We ran r2SCAN+rVV10 on a free-standing (101) film of 8 cation layers cut from polar orthorhombic (Pca21) ZrO2 (polar axis c, with 1 × (O replaced by NH) on each face per 37 Å² cell) (remark: the same calculation in HSE06 missed its lab check; it may have no barrier to the lower form; sensitive to the arrangement of H; only metastable; the k-mesh can miss a band edge) and found that its IE from the bulk valence band edge (P⁺ face) is 5.43 eV and its IE from the bulk valence band edge (P⁻ face) is 7.71 eV.
We ran B2GP-PLYP-D3(BJ)//ωB97X-D3(BJ) on gaseous MoBr2(CO)4 (name: dibromotetracarbonylmolybdenum) (remark: not checked against measurements) and found that its vertical IP is 7.97 eV, its first adiabatic ionization energy is 7.87 eV, its vertical first electron affinity is 2.56 eV, its AEA is 3.39 eV and its anion VDE is 4.03 eV.
When a surface Ru atom (bonded to 9 Ru, and to O and C of the adsorbate; 1.2 Å below the adsorbate-free surface's top heavy atom; one of 3 alike) beside intact adsorbed tricarbonyl(1,3-cyclohexadiene)ruthenium on Ru(0001), with a quarter layer of O in hcp hollows (2×2) (coverage 0.99 per nm²) is calculated with r2SCAN on r2SCAN+rVV10 geometries, the Bader atomic charge q(Ru) in the electronic ground state is 0.19 e and the Bader charge on Ru in the core-hole state, including the charge of the hole is -0.13 e.
When an isolated neutral Al–Mo atom pair (ΔE = E_pair − ΣE_atom, lowest electronic state identified) is calculated with scalar-relativistic PBE0 (remark: not checked against measurements), the pair interaction energy at an interatomic distance of 0.2 Å is 10084.2 eV, the pair interaction energy at an interatomic distance of 0.25 Å is 6189.4 eV, the pair interaction energy at an interatomic distance of 0.3 Å is 4035.0 eV, the pair interaction energy at an interatomic distance of 0.35 Å is 2780.3 eV, the pair interaction energy at an interatomic distance of 0.4 Å is 2001.6 eV and the pair interaction energy at an interatomic distance of 0.45 Å is 1465.8 eV.